Computed values

When Ca2Ni2Au (Immm, orthorhombic) is calculated with r2SCAN, the Fermi-level density of states is 0.45 per eV per atom. When NaAgCl5 (C2/c) is calculated with r2SCAN+rVV10, the Fermi-level density of states is 0.097 per eV per atom. We ran r2SCAN on BaCo2GeAs (I4mm, tetragonal) and found that its Fermi-level density of states is 0.50 per eV per atom. When Sc6Mg5In (Cmmm, orthorhombic) is calculated with r2SCAN, the Fermi-level density of states is 0.90 per eV per atom. We ran r2SCAN+rVV10 on Ba2In2As3 (C2/m) and found that its Fermi-level density of states is 0.073 per eV per atom. When Ca5Cu2In (I4/mcm) is calculated with r2SCAN, the Fermi-level density of states is 0.55 per eV per atom. When BaZn2SnBi (P4/nmm, tetragonal) is calculated with r2SCAN+rVV10, the Fermi-level density of states is 0.25 per eV per atom. We ran r2SCAN+rVV10 on Ba3Pd2Sb3 (Cmcm, orthorhombic) and found that its Fermi-level density of states is 0.42 per eV per atom. We ran r2SCAN on Sc2ZnGe2 (P4/mbm, tetragonal) and found that its Fermi-level density of states is 0.33 per eV per atom. We ran r2SCAN on CaAg2Ge2 (P4/nmm, tetragonal) and found that its Fermi-level density of states is 0.36 per eV per atom. We ran r2SCAN on Ni2Cu8Zn (C2/m, monoclinic) and found that its Fermi-level density of states is 0.39 per eV per atom. We ran r2SCAN on Ti3Mo2Ir (Cmmm, orthorhombic) and found that its Fermi-level density of states is 0.84 per eV per atom. When NiRh3Zn6 (P21/m, monoclinic) is calculated with r2SCAN, the Fermi-level density of states is 0.30 per eV per atom. We ran r2SCAN+rVV10 on Li2SbBr6 (Pnnm, orthorhombic) and found that its Fermi-level density of states is 0.19 per eV per atom. When AuSb2 (Pnnm, orthorhombic) is calculated with r2SCAN+rVV10, the Fermi-level density of states is 0.44 per eV per atom. When NiPt5Al2 (Pbam, orthorhombic) is calculated with r2SCAN, the Fermi-level density of states is 0.45 per eV per atom. We ran r2SCAN on Ag6Ga2Al (P-1, triclinic) and found that its Fermi-level density of states is 0.26 per eV per atom. When MgAgAl3 (P-1, triclinic) is calculated with r2SCAN, the Fermi-level density of states is 0.32 per eV per atom. We ran r2SCAN on NiSnAs (P21/c, monoclinic) and found that its Fermi-level density of states is 0.19 per eV per atom. When Zr6O2N (Pnnm, orthorhombic) is calculated with r2SCAN, the Fermi-level density of states is 0.50 per eV per atom. We ran r2SCAN on ScMn6Ge6 (P6/mmm) and found that its Fermi-level density of states is 0.23 per eV per atom. We ran r2SCAN on SrFe5As3 (Cmcm, orthorhombic) and found that its Fermi-level density of states is 0.30 per eV per atom. When CaRhAl5 (P4/mmm, tetragonal) is calculated with r2SCAN, the Fermi-level density of states is 0.30 per eV per atom. We ran r2SCAN on TaVWMo3 (P21/m) and found that its Fermi-level density of states is 0.49 per eV per atom.